formula & functional & remark & result \\
\hline
a-Ni$_{51}$N$_{28}$Si$_{21}$ & r2SCAN meta-GGA & a learned potential made the glass; the alloy has partly unmixed & isochoric specific heat capacity from harmonic phonons at 100 K 0.231 J/g·K; isochoric specific heat capacity from harmonic phonons at 150 K 0.330 J/g·K; isochoric specific heat capacity from harmonic phonons at 200 K 0.399 J/g·K; isochoric specific heat capacity from harmonic phonons at 250 K 0.449 J/g·K; isochoric specific heat capacity from harmonic phonons at 300 K 0.486 J/g·K; isochoric specific heat capacity from harmonic phonons at 400 K 0.534 J/g·K \\
amorphous Fe$_{67}$Co$_{18}$Nb$_{8}$B$_{7}$ alloy & r2SCAN meta-GGA & a learned potential made the glass; some cells are partly ordered & isochoric specific heat capacity from harmonic phonons at 100 K 0.227 J/g·K; isochoric specific heat capacity from harmonic phonons at 150 K 0.312 J/g·K; isochoric specific heat capacity from harmonic phonons at 200 K 0.358 J/g·K; isochoric specific heat capacity from harmonic phonons at 250 K 0.384 J/g·K; isochoric specific heat capacity from harmonic phonons at 300 K 0.400 J/g·K; isochoric specific heat capacity from harmonic phonons at 400 K 0.418 J/g·K \\
a-Hf$_{0.71}$Al$_{0.29}$O$_{0.76}$N$_{0.73}$ & r2SCAN+rVV10 & a learned potential made the glass & isochoric specific heat capacity from harmonic phonons at 100 K 0.115 J/g·K; isochoric specific heat capacity from harmonic phonons at 150 K 0.172 J/g·K; isochoric specific heat capacity from harmonic phonons at 200 K 0.220 J/g·K; isochoric specific heat capacity from harmonic phonons at 250 K 0.258 J/g·K; isochoric specific heat capacity from harmonic phonons at 300 K 0.287 J/g·K; isochoric specific heat capacity from harmonic phonons at 400 K 0.324 J/g·K \\
amorphous Si54La40Zr6 oxide & r2SCAN+rVV10 & a learned potential made the glass & isochoric specific heat capacity from harmonic phonons at 100 K 0.201 J/g·K; isochoric specific heat capacity from harmonic phonons at 150 K 0.291 J/g·K; isochoric specific heat capacity from harmonic phonons at 200 K 0.361 J/g·K; isochoric specific heat capacity from harmonic phonons at 250 K 0.416 J/g·K; isochoric specific heat capacity from harmonic phonons at 300 K 0.460 J/g·K; isochoric specific heat capacity from harmonic phonons at 400 K 0.522 J/g·K \\
a-SiO$_{2}$–K$_{2}$O (82.4 mol% SiO$_{2}$, 17.6 mol% K$_{2}$O) & r2SCAN+rVV10 & a learned potential made the glass; the cells have voids & isochoric specific heat capacity from harmonic phonons at 100 K 0.323 J/g·K; isochoric specific heat capacity from harmonic phonons at 150 K 0.458 J/g·K; isochoric specific heat capacity from harmonic phonons at 200 K 0.566 J/g·K; isochoric specific heat capacity from harmonic phonons at 250 K 0.656 J/g·K; isochoric specific heat capacity from harmonic phonons at 300 K 0.730 J/g·K; isochoric specific heat capacity from harmonic phonons at 400 K 0.843 J/g·K \\
amorphous Hf84Lu16 oxynitride with 50% N & r2SCAN+rVV10 & a learned potential made the glass & isochoric specific heat capacity from harmonic phonons at 100 K 0.109 J/g·K; isochoric specific heat capacity from harmonic phonons at 150 K 0.156 J/g·K; isochoric specific heat capacity from harmonic phonons at 200 K 0.192 J/g·K; isochoric specific heat capacity from harmonic phonons at 250 K 0.220 J/g·K; isochoric specific heat capacity from harmonic phonons at 300 K 0.241 J/g·K; isochoric specific heat capacity from harmonic phonons at 400 K 0.267 J/g·K \\
a-Se$_{64}$Ge$_{25}$Si$_{11}$ & r2SCAN+rVV10 & a learned potential made the glass & isochoric specific heat capacity from harmonic phonons at 500 K 0.337 J/g·K; isochoric specific heat capacity from harmonic phonons at 600 K 0.340 J/g·K \\
amorphous P13Se87 & r2SCAN+rVV10 & a learned potential made the glass & isochoric specific heat capacity from harmonic phonons at 100 K 0.235 J/g·K; isochoric specific heat capacity from harmonic phonons at 150 K 0.278 J/g·K; isochoric specific heat capacity from harmonic phonons at 200 K 0.301 J/g·K; isochoric specific heat capacity from harmonic phonons at 250 K 0.314 J/g·K; isochoric specific heat capacity from harmonic phonons at 300 K 0.322 J/g·K; isochoric specific heat capacity from harmonic phonons at 400 K 0.330 J/g·K \\
a-SiO$_{2}$-SrO-MgO (molar ratio 77:14:9) & r2SCAN+rVV10 & a learned potential made the glass & isochoric specific heat capacity from harmonic phonons at 500 K 0.862 J/g·K; isochoric specific heat capacity from harmonic phonons at 600 K 0.914 J/g·K \\
a-SnO$_{2}$–ZnO–Ga$_{2}$O$_{3}$ (43.8 mol% SnO$_{2}$, 43.8 mol% ZnO, 12.4 mol% Ga$_{2}$O$_{3}$) & r2SCAN+rVV10 & a learned potential made the glass & isochoric specific heat capacity from harmonic phonons at 100 K 0.188 J/g·K; isochoric specific heat capacity from harmonic phonons at 150 K 0.276 J/g·K; isochoric specific heat capacity from harmonic phonons at 200 K 0.344 J/g·K; isochoric specific heat capacity from harmonic phonons at 250 K 0.394 J/g·K; isochoric specific heat capacity from harmonic phonons at 300 K 0.431 J/g·K; isochoric specific heat capacity from harmonic phonons at 400 K 0.478 J/g·K \\
amorphous Fe$_{91}$Ta$_{9}$ alloy & r2SCAN meta-GGA & a learned potential made the glass; some cells are partly ordered & isochoric specific heat capacity from harmonic phonons at 500 K 0.357 J/g·K; isochoric specific heat capacity from harmonic phonons at 600 K 0.360 J/g·K \\
amorphous Al32La31Si25Zr12 oxide & r2SCAN+rVV10 & a learned potential made the glass & isochoric specific heat capacity from harmonic phonons at 500 K 0.593 J/g·K; isochoric specific heat capacity from harmonic phonons at 600 K 0.619 J/g·K \\